DFT results

According to ωB97M-V//ωB97X-D3(BJ), the gas-phase dissociation SiH2MeCl⁻ → SiHMeCl + H⁻ (remark: not checked against measurements; the ion is at best metastable) has a 0 K dissociation energy of 2.61 eV.
At the ωB97M-V//ωB97X-D3(BJ) level, WF⁻ formation by gas-phase elimination of atomic S from WSF⁻ (remark: not checked against measurements; a ground state's spin is unsure) shows a 0 K dissociation energy of 6.38 eV.
At the ωB97M-V//ωB97X-D3(BJ) level, CO₂⁻ formation by gas-phase elimination of atomic H from O₂CH⁻ (parent molecule: the neutral radical of the formato ligand) (remark: not checked against measurements) shows a 0 K dissociation energy of 3.46 eV.
According to ωB97M-V//ωB97X-D3(BJ), the gas-phase dissociation n-C3F7I⁺ → n-C3F7⁺ + I (parent molecule: heptafluoro-1-iodopropane) (remark: not checked against measurements) has a 0 K dissociation energy of 1.15 eV.
According to ωB97M-V//ωB97X-D3(BJ), the gas-phase dissociation SnMe2I2⁺ (rearranged) → SnMe2I + I⁺ (remark: not checked against measurements) has a 0 K dissociation energy of 4.37 eV.
According to ωB97M-V//ωB97X-D3(BJ), the gas-phase dissociation GeCl2(NHMe2)⁻ (in loosely held pieces) → GeCl(NHMe2)⁻ (as loosely held pieces) + Cl (remark: not checked against measurements) has a 0 K dissociation energy of 4.33 eV.
According to ωB97M-V//ωB97X-D3(BJ), gas-phase fragmentation of the ZrCl₃(NCO)⁻ anion to Cl⁻ and neutral ZrCl₂(NCO) (remark: not checked against measurements) has a 0 K dissociation energy of 3.03 eV.
At the ωB97M-V//ωB97X-D3(BJ) level, formation of the Br⁺ fragment ion from gaseous CrBr₄⁺ by neutral loss of CrBr₃ (remark: not checked against measurements; unsure, as CCSD(T) disagrees; a ground state's spin is unsure) shows a 0 K dissociation energy of 3.23 eV.
According to ωB97M-V//ωB97X-D3(BJ), the GaBr₂⁺ + I dissociation pathway of isolated GaBr₂I⁺ (remark: not checked against measurements) has a 0 K dissociation energy of 0.77 eV.
According to ωB97M-V//ωB97X-D3(BJ), the gas-phase dissociation AlMe2(SiCl3)⁺ (rearranged) → AlMe(SiCl3) + CH3⁺ (remark: not checked against measurements) has a 0 K dissociation energy of 4.95 eV.
According to ωB97M-V//ωB97X-D3(BJ), the gas-phase dissociation BH3(py)⁺ → BH2(py) + H⁺ (py: pyridine) (remark: not checked against measurements) has a 0 K dissociation energy of 8.01 eV.
At the ωB97M-V//ωB97X-D3(BJ) level, the gas-phase dissociation TaF5(py)⁺ → TaF4(py) + F⁺ (py: pyridine) (remark: not checked against measurements) shows a 0 K dissociation energy of 13.44 eV.
According to ωB97M-V//ωB97X-D3(BJ), the gas-phase dissociation RuI4⁺ → RuI3⁺ + I (remark: not checked against measurements; includes a large, rough spin-orbit shift; a ground state's spin is unsure) has a 0 K dissociation energy of 1.60 eV.
At the ωB97M-V//ωB97X-D3(BJ) level, the gas-phase dissociation VMe2⁻ → VMe + CH3⁻ (remark: not checked against measurements) shows a 0 K dissociation energy of 2.98 eV.
According to ωB97M-V//ωB97X-D3(BJ), the SnF₂⁺ + O dissociation pathway of isolated SnOF₂⁺ (remark: not checked against measurements) has a 0 K dissociation energy of 2.16 eV.
According to ωB97M-V//ωB97X-D3(BJ), the gas-phase dissociation InMe2(NiPr2)⁺ → InMe(NiPr2)⁺ + CH3 (remark: not checked against measurements) has a 0 K dissociation energy of 1.66 eV.
At the ωB97M-V//ωB97X-D3(BJ) level, the gas-phase dissociation Ti(allyl)Cl3⁺ (rearranged) → TiCl3 + allyl⁺ (remark: not checked against measurements) shows a 0 K dissociation energy of 1.16 eV.
According to ωB97M-V//ωB97X-D3(BJ), the gas-phase dissociation ZrF2(NMe2)2⁻ → ZrF(NMe2)2⁻ + F (remark: not checked against measurements; the ion is at best metastable; a dipole-bound anion wouldn't show in this basis) has a 0 K dissociation energy of 6.44 eV.
According to ωB97M-V//ωB97X-D3(BJ), the gas-phase dissociation iPrOH⁺ → CH3CHOH⁺ + CH3 (parent molecule: isopropanol) (remark: not checked against measurements) has a 0 K dissociation energy of 0.44 eV.
At the ωB97M-V//ωB97X-D3(BJ) level, NH₂ elimination from gaseous MoCl₂(NH₂)⁺ yielding MoCl₂⁺ (remark: not checked against measurements) shows a 0 K dissociation energy of 3.98 eV.
At the ωB97M-V//ωB97X-D3(BJ) level, the gas-phase dissociation AlMe(acac)⁻ → AlMe + acac⁻ (acac: acetylacetonato) (remark: not checked against measurements; a ground state's spin is unsure) shows a 0 K dissociation energy of 1.90 eV.
At the ωB97M-V//ωB97X-D3(BJ) level, the gas-phase dissociation SbH2(iPr)⁺ → SbH(iPr)⁺ (rearranged) + H (remark: not checked against measurements) shows a 0 K dissociation energy of 2.04 eV.
According to ωB97M-V//ωB97X-D3(BJ), the gas-phase dissociation Ni(MeCp)F⁺ → Ni(MeCp) + F⁺ (remark: not checked against measurements; spin-contaminated) has a 0 K dissociation energy of 14.30 eV.
According to ωB97M-V//ωB97X-D3(BJ), the Zr(NH₂)⁺ + F dissociation pathway of isolated ZrF(NH₂)⁺ (remark: not checked against measurements) has a 0 K dissociation energy of 6.24 eV.